cubic AsIn (F-43m), In-site Si (SiIn), q = +1, defect density 1×10²⁰ cm⁻³, without phonon-carrier scattering by PBEsol (partly with r²SCAN force constants) + T-matrix and Boltzmann transport (remark: the same calculation in r2SCAN missed its lab check on dopants that give free carriers; the host's gap nearly or wholly closes in this functional) => lattice thermal conductivity at 300 K (with only the defect's mass change) 16.9 W/(m K)
an isolated pair of neutral V and Rb atoms, lowest electronic state found, spin-unrestricted by scalar-relativistic r²SCAN => net number of unpaired spins (0.25 Å apart) 0.00, net number of unpaired spins (0.3 Å apart) 2, net number of unpaired spins (0.35 Å apart) 2, net number of unpaired spins (0.4 Å apart) 2, net number of unpaired spins (0.45 Å apart) 2, net number of unpaired spins (0.5 Å apart) 2
single Zr atom on free-standing ML 1H-WS2 with one empty S column, as-landed position, N_sheet = 79 with PBC by r²SCAN+rVV10 => highest filled level relative to the vacuum (on the atom's side) -5.21 eV, lowest empty level relative to the vacuum (on the atom's side) -3.89 eV
Ga(NMe2)3 adsorbed on hydroxylated β-Ga2O3(010), with 5.8 terminal OH and 5.8 bridging OH per nm², coverage 0.73 per nm², reacted: GaC6H19N3 (with H from the surface, on Ga and O) by ωB97M-V//r²SCAN+rVV10 (remark: not checked against measurements; counts from the monomer, though the vapour can be largely dimers; other products may be lower) => reactive adsorption energy from the gas (negative if exothermic) -2.61 eV
isolated neutral Pd–Hf atom pair, for the lowest state found, signed by the polarity of the hafnium end by scalar-relativistic r²SCAN => dipole moment (1.4 Å apart) 1.12 D, dipole moment (1.5 Å apart) 1.22 D, dipole moment (1.6 Å apart) 1.38 D, dipole moment (1.8 Å apart) 1.86 D, dipole moment (2 Å apart) 2.27 D, dipole moment (2.2 Å apart) 2.45 D
elementary step IrF* → Ir* + F* on Ir(111) in the presence of 7.8 preadsorbed O* per nm², surface cell area 1.03 nm² by rev-vdW-DF2 (remark: this method missed its lab check on clean surfaces' barriers; the barrier may be too high, as the path starts above the reactants' lowest state) => activation barrier from the adsorbed reactant 0.93 eV, reverse activation barrier from the separately adsorbed products 0.77 eV, energy of the transition state less that on the clean surface, both relative to the gas 0.55 eV
InGaZnO4 (amorphous, low density, 5.53 g/cm³), O atom (bonded to 2 In and 1 Zn; to 3 In and 1 Zn without the defect; 3.27 Å from the defect) at interstitial H (charge -1; as a hydroxyl; nearest metals In at 2.6 Å, Ga at 2.6 Å, Ga at 3.1 Å, In at 3.3 Å and Ga at 3.4 Å) by LAK on r²SCAN geometries (remark: such values missed their lab check; a learned potential made the glass; metals trap two of the electrons, and in HSE06 such forms are almost never as stable as charge +1) => quadrupole coupling C_Q of ¹⁷O 5.53 MHz
Si2W (I4/mmm), C11b-type, [110] tensile loading, transverse and shear stresses relaxed by DFT (r2SCAN) (remark: past the first instability in r2SCAN) => strain energy (at 12.5% tensile strain) 227.1 meV/atom, strain energy (at 15% tensile strain) 305.8 meV/atom, strain energy (at 17.5% tensile strain) 389.3 meV/atom, strain energy (at 20% tensile strain) 475.7 meV/atom, strain energy (at 22.5% tensile strain) 563.3 meV/atom, strain energy (at 25% tensile strain) 650.7 meV/atom
bare Al(111), recoil ejection of Al from the surface, kick 25° from the outward normal at a random open azimuth to the Al atom, which has 9 Al-Al bonds to the surface and is outermost, 0.83 nm² cell at 0 K, one trajectory after a recoil of 5.38 eV by r²SCAN molecular dynamics => kinetic energy of the Al along the normal (at 75.45 fs) 1.51 eV, kinetic energy of the Al along the normal (at 92.78 fs) 1.00 eV, kinetic energy of the Al along the normal (at 115.39 fs) 0.65 eV, kinetic energy of the Al along the normal (at 140.2 fs) 0.47 eV
gaseous SeMe(iPr), name: isopropyl(methyl)selenium by B2GP-PLYP-D3(BJ)//ωB97X-D3(BJ) => vertical ionization energy 8.07 eV
an isolated pair of neutral Ar and Tl atoms, lowest electronic state found, the interaction energy over the bare nuclei's repulsion by scalar-relativistic r²SCAN (remark: not checked against measurements) => screening function (0.3 Å apart) 0.121, screening function (0.35 Å apart) 0.0950, screening function (0.4 Å apart) 0.0754, screening function (0.45 Å apart) 0.0603, screening function (0.5 Å apart) 0.0489, screening function (0.6 Å apart) 0.0335
titanium atom replacing molybdenum next to a missing tellurium atom in a free-standing 2H-MoTe2 monolayer by hybrid DFT (HSE06) (remark: the spin is unsure; such sites, shapes and spins missed their lab check) => net spin moment (charge +1) 3 μB
freestanding (010)-oriented HfO2 thin film 6 cation layers thick, cut from the ferroelectric orthorhombic Pca2_1 phase, polar axis ∥ c, surface O-to-F exchange (2 F per O) at a coverage of 2 exchanged O per 26 Å² on each face by HSE06 on r²SCAN+rVV10 geometries (remark: not checked against measurements; the k-mesh can miss a band edge) => electron affinity (from the bulk band edge, mean of both faces) 2.28 eV
process e⁻ + SnCl3(NCO) → SnCl3⁻ + NCO (DEA, gas phase) by PBE0-D3(BJ)//ωB97X-D3(BJ) (remark: not checked against measurements) => thermochemical threshold energy at 0 K -0.59 eV
gas-phase dissociative ionization e⁻ + TaCl(NMe2) → TaCl⁺ + NMe2 + 2 e⁻ by ωB97M-V//ωB97X-D3(BJ) (remark: not checked against measurements; a ground state's spin is unsure; spin-contaminated) => thermochemical threshold energy at 0 K 11.79 eV
the reaction MoHCp2* → MoCp2* + H* on Si-terminated tetragonal MoSi2(112) by harmonic transition-state theory on RPBE//rev-vdW-DF2 => log10 of the forward rate constant in s⁻¹ (200 °C) 10.8, log10 of the forward rate constant in s⁻¹ (300 °C) 11.4, log10 of the forward rate constant in s⁻¹ (400 °C) 11.8, log10 of the backward rate constant in s⁻¹ (300 °C, per site at unit coverages) 6.6
Mo (Im-3m), Li on Mo's site at the coherent twin boundary on (112) by RPBE on r²SCAN geometries (remark: not checked against measurements; the reference site may not be converged) => segregation energy (on the site nearest the fault plane, negative if bound) 0.134 eV, segregation energy (on the lowest site near the fault, negative if bound) -0.082 eV
one antimony atom incorporated on the tantalum sublattice of TaSi2 at 0.8 Å below the silicon-terminated (10-12) face, off-site relaxation of Sb by r²SCAN+rVV10 on rescaled rev-vdW-DF2 geometries (remark: the same calculation in rev-vdW-DF2 missed its lab check on pure metals; metastable, as the impurity lies lower away from the site; reference state: metastable, as a structure with a displaced host atom lies lower) => segregation energy (from the like site 4.2 Å deep, negative if this site is favored) -3.78 eV
wurtzite BeO (P63mc), Li on Be's site, in its lowest form at each charge by DD-r²SCAN (remark: not checked against measurements) => lowest principal value of the elastic dipole (positive if it expands the crystal) (charge +1, Fermi level at the valence band top) 7.9 eV, middle principal value of the elastic dipole (positive if it expands the crystal) (charge +1, Fermi level at the valence band top) 11.6 eV, highest principal value of the elastic dipole (positive if it expands the crystal) (charge +1, Fermi level at the valence band top) 12.3 eV
the reaction cyclo[CH2CH2CH2CHCH]* → cyclo[CH2CH2CHCHCH]* + H* on Si-terminated Mo3Si(110) by rev-vdW-DF2 (remark: not checked against measurements) => reaction energy (each species adsorbed separately) 0.28 eV
gas-phase dissociation PtCp(OH)⁺ → Pt(OH) + Cp⁺ by ωB97M-V//ωB97X-D3(BJ) (remark: not checked against measurements) => dissociation energy at 0 K 4.26 eV
Ge-O scission by HCl (aqueous, Ge cluster model Ge(GeH3)3-OH), adduct-free direct pathway, 1 M etchant as a preformed complex, 3 added explicit waters by LC-ωPBE-D3(BJ)/SMD//B3LYP-D4 (remark: this method missed its lab check; the change with temperature is unreliable) => log10 of the Eyring rate per bond in s⁻¹ (80 °C, 1 mol/L of preassociated etchant) 7.8
reaction SiBr2CH3* → CH3* + SiBr2* on Si/Ti-terminated C54-TiSi2(131) (axes a < b < c) by harmonic transition-state theory on r²SCAN+rVV10//rev-vdW-DF2 (remark: the same calculation in rev-vdW-DF2 missed its lab check on barriers; only an estimate, as no saddle converged; a reactant or product has no intact minimum) => log10 of the forward rate constant in s⁻¹ (200 °C) -2.7, log10 of the forward rate constant in s⁻¹ (300 °C) 0.1, log10 of the forward rate constant in s⁻¹ (400 °C) 2.0
gas-phase ion-pair formation e⁻ + BMe(OiPr) → BMe⁺ + OiPr⁻ + e⁻ by r²SCAN-D4//ωB97X-D3(BJ) (remark: not checked against measurements) => thermochemical threshold energy at 0 K 11.65 eV
regular Si atom (as a self-trapping site) near the interface of monoclinic HfO2(001) on amorphous SiO2, d = 0.6 Å from interface 1 into a-SiO2, local coordination 4 × O by HISS (remark: one site in one model; a metastable level in HSE06; the carrier is trapped on other atoms nearby; the same calculation in HSE06 missed its lab check) => transition level above valence band of monoclinic HfO2 (+2/+1) 1.89 eV, transition level above valence band of monoclinic HfO2 (+1/0) 1.38 eV, transition level above valence band of monoclinic HfO2 (0/-1) 6.42 eV
amorphous Si3N4 surface with 4.3 NH2 nm⁻² and 4.3 NH nm⁻², reaction [C2H3O2]* + HfCp2Me2 → Me* + [C2H3O2]Hf(C5H5)2Me (HfCp2Me2 = bis(cyclopentadienyl)dimethylhafnium) at a full inhibitor layer of acetic acid (bound by AcOH + NH2* → C2H3O2* + NH3; 4.3 per nm²), at a gas pressure of 10 Pa, in a 1.16 nm² simulation cell by transition-state theory on ωB97M-V//r²SCAN+rVV10 (remark: not checked against measurements; from a constrained structure, not a true saddle; its edge-sharing tetrahedra may be unusually reactive; one patch of a glass that a learned potential made; other bonds change too; the slab has a lower form; the true top may be higher; with estimated vibrations) => log10 of the net rate per site in s⁻¹, ignoring competing reactions (150 °C) -23.5, log10 of the net rate per site in s⁻¹, ignoring competing reactions (250 °C) -19.6, log10 of the net rate per site in s⁻¹, ignoring competing reactions (350 °C) -16.9
isolated neutral Co–Cs atom pair, ΔE = E_pair − ΣE_atom, lowest electronic state identified by scalar-relativistic MP2 (remark: not checked against measurements; far from CCSD(T), as second order isn't enough) => interaction energy (1.3 Å apart) 34.25 eV, interaction energy (1.4 Å apart) 19.85 eV, interaction energy (1.5 Å apart) 10.44 eV, interaction energy (1.6 Å apart) 4.384 eV
the gas-phase reaction RhO2 → RhO + O by a collision-limit estimate on ωB97M(2)//PBE0-D3(BJ) with Lindemann falloff (remark: not checked against measurements) => log10 of an upper bound on the rate constant in s⁻¹ (300 °C, in 100 Pa of N2) -32.4
amorphous 5:1:6 indium-gallium-zinc oxide, O atom (bonded to 2 In and 2 Zn; 3.92 Å from the defect) at interstitial H (charge -1; as H on metal; nearest metals Zn at 1.7 Å, Zn at 1.7 Å, Zn at 1.8 Å, In at 2.9 Å and Zn at 3.3 Å) by DFT (r2SCAN) (remark: not checked against measurements; a learned potential made the glass; usually not the lowest form at this charge; includes a lasting rearrangement of the glass; without the cell's charged background, about 0.2 eV higher per unit of positive charge; with the core hole its sign may differ) => initial-state O 1s binding-energy shift (relative to its element's mean in the defect-free film) -0.29 eV, initial-state O 1s binding-energy shift (relative to the same atom without the defect) -0.10 eV
reaction Rh(MeCp)* + H* → Rh* + MeCpH* on Rh(111), MeCpH: 1-methylcyclopentadiene by harmonic transition-state theory on RPBE//rev-vdW-DF2 (remark: the saddle is only one stage's, and another may be higher; DFT didn't follow the whole path) => log10 of the forward rate constant in s⁻¹ (200 °C, per site at unit coverages) -8.1, log10 of the forward rate constant in s⁻¹ (300 °C, per site at unit coverages) -4.6, log10 of the forward rate constant in s⁻¹ (400 °C, per site at unit coverages) -2.2, log10 of the backward rate constant in s⁻¹ (300 °C, per site at unit coverages) 8.7
clean α-Al2O3(0001) surface, surface O atom (bonded to 2 Al, and to W of the adsorbate; 0.6 Å above the adsorbate-free surface's top heavy atom) beside intact adsorbed WF6, areal coverage of 0.73 per square nanometer by r²SCAN on r²SCAN+rVV10 geometries (remark: partly dissociated, with a bond stretched by over 18%; at best metastable, as a reacted form is lower; a bond of the surface opens; less sure, as electrons probably drifted into a level that the hole pulls down) => Bader charge of O (with the core hole, counting its charge) -0.80 e
decomposition of adsorbed SiF to F and Si adatoms over silicon-terminated IrSi(011) (lattice constants ordered b < a < c) by r²SCAN+rVV10//rev-vdW-DF2 (remark: not checked against measurements) => reaction energy (each species adsorbed separately) -0.22 eV